First-principles data

formula  symmetry  system  experiment  theory  remark  surface energy per unit area [J/m^2]
YPtSb  F-43m  (110) surface, 13.9 Å film  -  PET-OMAD-S (machine-learned potential)  -  1.28
orthorhombic Ta2O5 (tantalum pentoxide)  Cmmm, orthorhombic  (010) surface, film 6.5 angstroms in thickness  -  DFT (PBEsol)  -  0.78
tetragonal Ta2Co  I4/mcm, tetragonal  (101) surface, film 5.7 angstroms in thickness  -  DFT (PBEsol)  -  3.10
rhombohedral BeSnAs2  R3m, rhombohedral  (11-20) surface, film 3.9 angstroms in thickness  -  PET-OMat-S (machine-learned potential)  -  0.49
orthorhombic ordered NiGe0.5Si0.5  Pmn2_1, orthorhombic  (100) surface, film 5.1 angstroms in thickness  -  PET-OMat-S (machine-learned potential)  -  1.48
trigonal Cd2AsCl  P3m1, trigonal  (11-20) surface, film 6.7 angstroms in thickness  -  RPBE  doubtful: it includes the strain energy of another functional's geometry  0.16
tetragonal CoNiSi4  P4/mmm, tetragonal  (101) surface, film 9.3 angstroms in thickness  -  DFT (LDA)  doubtful: it includes the strain energy of another functional's geometry  1.63
Ga  Cmce  (010) surface, 15.3 Å film  Ga (Cmce): mean surface energy = 0.77 J/m² (293 K)  DFT (LDA)  doubtful: it includes the strain energy of another functional's geometry  1.21
B2 cobalt aluminide  -  (110) surface, film 8.0 angstroms in thickness  -  SevenNet-0 (machine-learned potential)  -  2.03
Ge2N2O  Cmc21  (110) surface, 14.8 Å film  -  vdW-DF-cx  doubtful: it includes the strain energy of another functional's geometry  1.44
orthorhombic HfWO4  Cmmm, orthorhombic  (010) surface, film 10.4 angstroms in thickness  -  DFT (r2SCAN)  -  1.06
tetragonal SrPtGe3  I4mm, tetragonal  (100) surface, film 9.0 angstroms in thickness  -  DFT (r2SCAN)  doubtful: it includes the strain energy of another functional's geometry  0.77
monoclinic Ni3Al4  C2/m, monoclinic  (001) surface, film 13.7 angstroms in thickness  -  DFT (PBEsol)  doubtful: it includes the strain energy of another functional's geometry  1.62
C11b tungsten disilicide  -  (001) surface, film 7.8 angstroms in thickness  -  PET-MAD-S 1.6 (machine-learned potential)  -  2.18
GaAl2P3  Cc  (010) surface, 17.5 Å film  -  PBE+D3(BJ)  doubtful: it includes the strain energy of another functional's geometry  1.07
trigonal GaBNSb  P3m1, trigonal  (11-20) surface, film 8.6 angstroms in thickness  -  PBE+D2  doubtful: it includes the strain energy of another functional's geometry  0.39
cubic AlN (aluminum nitride)  F-43m, cubic  (110) surface, film 4.6 angstroms in thickness  -  DFT (PBEsol)  -  2.53
orthorhombic SnSSe  Imma, orthorhombic  (110) surface, film 8.0 angstroms in thickness  -  DFT (LDA)  doubtful: it includes the strain energy of another functional's geometry  0.50
WZ gallium arsenide  -  (11-20) surface, film 12.0 angstroms in thickness  GaAs (zinc-blende, F-43m): surface energy = 0.86 J/m² ((110) face)  DFT (PBEsol)  -  0.60
karrooite (magnesium dititanate)  Cmcm, orthorhombic  (001) surface, film 10.1 angstroms in thickness  -  DFT (PBE)  -  1.06
tetragonal Pb3STe2  I4/mmm, tetragonal  (100) surface, film 8.9 angstroms in thickness  -  DFT (LDA)  doubtful: it includes the strain energy of another functional's geometry  0.37
rhombohedral ordered In0.5Ga0.5N  R-3m, rhombohedral  (11-20) surface, film 7.8 angstroms in thickness  -  DFT (PBE)  doubtful: it includes the strain energy of another functional's geometry  1.32
monoclinic Al2GeSiO7  Cm, monoclinic  (010) surface, film 11.8 angstroms in thickness  -  SevenNet-l3i5+D3(BJ) (machine-learned potential)  -  1.83
rhombohedral CoPt2NiSi2  R3m, rhombohedral  (11-20) surface, film 3.8 angstroms in thickness  -  DFT (PBEsol)  -  2.05